Computed values

Formula  Space group  Case  Method  Result
monoclinic Mg2 Mo1 O7 Se1  P2<sub>1</sub>, monoclinic  -  r2SCAN meta-GGA  refractive index n for polarisation along θ = 54° from z, φ = 180° from x 1.741; index of refraction for b-polarized light 1.748; refractive index n for polarisation along θ = 36° from z, φ = 0° from x 1.762
cubic Bi2 Mg6 N1 P1  Fm-3m, cubic  -  HSE06 + SOC  S (undoped, 300 K) -160 μV K⁻¹; S (undoped, 600 K) -100 μV K⁻¹; S (undoped, 900 K) -120 μV K⁻¹
cubic Ba1 Ca1 O6 Se1 Sr1  F-43m, cubic  p-type carriers  r²SCAN + SOC  S at carrier concentration 1e+18 cm⁻³ and T = 300 K 753 μV K⁻¹; S at carrier concentration 1e+19 cm⁻³ and T = 300 K 555 μV K⁻¹; S at carrier concentration 1e+20 cm⁻³ and T = 300 K 358 μV K⁻¹; S at carrier concentration 1e+21 cm⁻³ and T = 300 K 173 μV K⁻¹
monoclinic Hf1 O6 Si2  C2/c, monoclinic  -  r2SCAN meta-GGA  rms atomic displacement of hafnium per Cartesian direction at 298 K 0.063 Å; rms atomic displacement of silicon per Cartesian direction at 298 K 0.068 Å; rms atomic displacement of oxygen per Cartesian direction at 298 K 0.088 Å
tetragonal B1 Cu2 In1 S4  I-4, tetragonal  -  r2SCAN meta-GGA  largest squared electromechanical coupling factor for thickness-shear vibration 1.7 %; maximum effective transverse piezoelectric coefficient e<sub>31</sub>,f 0.31 C m⁻²; highest figure of merit for piezoelectric energy harvesting 1.0 GPa
monoclinic Ba2 Mo1 O6 Sr1  C2/m, monoclinic  p-type carriers  r²SCAN + SOC  S at carrier concentration 1e+18 cm⁻³ and T = 300 K 676 μV K⁻¹; S at carrier concentration 1e+19 cm⁻³ and T = 300 K 479 μV K⁻¹; S at carrier concentration 1e+20 cm⁻³ and T = 300 K 288 μV K⁻¹; S at carrier concentration 1e+21 cm⁻³ and T = 300 K 137 μV K⁻¹
trigonal Al2 H2 Sr1  P-3m1, trigonal  -  r2SCAN meta-GGA  mean phonon frequency ⟨ω⟩ for Sr atoms 97 1/cm; mean phonon frequency ⟨ω⟩ for Al atoms 256 1/cm; mean phonon frequency ⟨ω⟩ for H atoms 927 1/cm
tetragonal Mn1 Mo1 O6 Ta1  P4<sub>2</sub>nm, tetragonal  at T = 300 K  r²SCAN+U  ω at 50% κ<sub>ph</sub> accumulation 66 1/cm; ω at 90% κ<sub>ph</sub> accumulation 214 1/cm